{"formula": "gas-phase dissociation TiCl(OMe) → TiCl + OCH3", "xc": "PBE0-D3(BJ)//ωB97X-D3(BJ)", "remark": "not checked against measurements", "ΔE_diss(0 K) [eV]": 4.63}
{"formula": "the gas-phase dissociation AlF3(NHMe2) → AlF3 + HNMe2", "xc": "ωB97M-V//ωB97X-D3(BJ)", "remark": "not checked against measurements", "ΔE_diss(0 K) [eV]": 1.92}
{"formula": "the gas-phase dissociation Ni(C2H4)(CO)3 → Ni(C2H4)(CO)2 + CO", "xc": "PBE0-D3(BJ)//ωB97X-D3(BJ)", "remark": "not checked against measurements", "ΔE_diss(0 K) [eV]": 0.69}
{"formula": "gas-phase dissociation RuCpMe(CO)2 → RuMe(CO)2 + Cp", "xc": "r2SCAN-D4//ωB97X-D3(BJ)", "remark": "not checked against measurements", "ΔE_diss(0 K) [eV]": 4.06}
{"formula": "unimolecular gas-phase decomposition of Cu(CO)3 to Cu(CO)2 + CO", "xc": "CCSD(T)//ωB97X-D3(BJ)", "remark": "not checked against measurements", "ΔE_diss(0 K) [eV]": 0.88}
{"formula": "unimolecular gas-phase decomposition of In(SiH3)3 to In(SiH3)2 + SiH3", "xc": "PBE0-D3(BJ)//ωB97X-D3(BJ)", "remark": "not checked against measurements", "ΔE_diss(0 K) [eV]": 2.53}
{"formula": "gas-phase dissociation InMeBr2 → InBr2 + CH3", "xc": "ωB97M-V//ωB97X-D3(BJ)", "remark": "not checked against measurements", "ΔE_diss(0 K) [eV]": 2.63}
{"formula": "the gas-phase dissociation Sn(OMe)2 → Sn(OMe) + OCH3", "xc": "ωB97M-V//ωB97X-D3(BJ)", "remark": "not checked against measurements", "ΔE_diss(0 K) [eV]": 3.47}
{"formula": "the gas-phase dissociation Sb(vinyl) → Sb + C2H3", "xc": "r2SCAN-D4//ωB97X-D3(BJ)", "remark": "not checked against measurements", "ΔE_diss(0 K) [eV]": 2.41}
{"formula": "reaction SeOBr(g) → SeO(g) + Br(g)", "xc": "CCSD(T)//ωB97X-D3(BJ)", "remark": "not checked against measurements", "ΔE_diss(0 K) [eV]": 1.74}
{"formula": "the gas-phase dissociation TaClBr → TaBr + Cl", "xc": "B2GP-PLYP-D3(BJ)//ωB97X-D3(BJ)", "remark": "not checked against measurements; includes a large, rough spin-orbit shift; a ground state's spin is unsure; spin-contaminated", "ΔE_diss(0 K) [eV]": 5.19}
{"formula": "reaction TiF(NH2)(g) → Ti(NH2)(g) + F(g)", "xc": "r2SCAN-D4//ωB97X-D3(BJ)", "remark": "not checked against measurements", "ΔE_diss(0 K) [eV]": 6.52}
{"formula": "gas-phase dissociation Al(hfac) → Al + hfac", "case": "hfac: hexafluoroacetylacetonato", "xc": "ωB97M-V//ωB97X-D3(BJ)", "remark": "not checked against measurements", "ΔE_diss(0 K) [eV]": 5.34}
{"formula": "unimolecular gas-phase decomposition of Ru(CO)(PH3) to Ru(PH3) + CO", "xc": "ωB97M-V//ωB97X-D3(BJ)", "remark": "not checked against measurements; a ground state's spin is unsure; a species has a lower, rearranged form", "ΔE_diss(0 K) [eV]": 1.87}
{"formula": "reaction TaOI2(g) → TaOI(g) + I(g)", "xc": "CCSD(T)//ωB97X-D3(BJ)", "remark": "not checked against measurements; includes a large, rough spin-orbit shift; a ground state's spin is unsure", "ΔE_diss(0 K) [eV]": 3.79}
{"formula": "unimolecular gas-phase decomposition of SiCl3(NH3) to SiCl3 + NH3", "xc": "r2SCAN-D4//ωB97X-D3(BJ)", "remark": "not checked against measurements", "ΔE_diss(0 K) [eV]": 0.35}